SCAN gives ScGa2AlN4 in P3m1 (-4.5% biaxial strain in the (0001) plane) a theoretical E_gap of 2.60 eV. DFT-PBEsol gives ordered W1.5Mo1.5AlC2 in P3m1 an electronic density of states near the Fermi level (within about 0.4 eV) of 0.724 states/eV per atom, a VRH shear modulus G of 108.2 GPa, a VRH-averaged elastic modulus E of 282.3 GPa, an elastic constant C11 of 367.2 GPa, an elastic constant C12 of 159.7 GPa and an elastic constant C13 of 184.2 GPa. DFT-PBEsol gives SnCu2Mg in P4/mmm an electronic density of states near the Fermi level (within about 0.2 eV) of 0.298 states/eV per atom, a VRH shear modulus G of 29.70 GPa, a VRH-averaged elastic modulus E of 80.31 GPa, an elastic constant C11 of 147.9 GPa, an elastic constant C12 of 40.42 GPa and an elastic constant C13 of 80.00 GPa. DFT-PBEsol predicts that wurtz-stannite CdCu2SiSe4 (+2% uniaxial strain along [100]) has a volume of 22.0 Å³/atom. DFT-HSE06 gives ordered Cd0.8Hg0.2S0.8Te0.2 in Imm2 (+1% biaxial strain in the (001) plane) (remark: without LO-TO splitting) a maximum zone-center phonon frequency (no LO-TO splitting) of 271 1/cm. DFT-PBEsol predicts that IrNbTi2 in Ama2 (remark: without LO-TO splitting) has a maximum zone-center phonon frequency (no LO-TO splitting) of 329 1/cm. PET-MAD-S 1.6 (machine-learned potential) predicts that ordered Cs1.5Rb0.5AuP in Pm (-1.5% biaxial strain in the (001) plane) has a volume of 33.8 Å³/atom. DFT (LDA) predicts that HgBaKSb in F-43m has an electron effective mass of 0.17 m₀. DFT-HSE06 predicts that Ga4SbAs3 in Cm has a theoretical E_gap of 0.48 eV. Experiment gives GaAs0.75Sb0.25 (alloy, F-43m) a band gap of 1.08 eV (film, 300 K, photoemission). DFT-PBEsol predicts that Mo2Nb2TiN5 in P3m1 has a theoretical E_gap of 0.00 eV. DFT-PBEsol gives Zn3IrTi4 in P4/mmm a volume of 14.8 Å³/atom. PET-OMAD-S (machine-learned potential) gives InTlCaBr2Cl2 in Cm a transverse sound velocity vt of the polycrystalline aggregate of 1.250 km s⁻¹ and a θD from elastic constants of 131.3 K.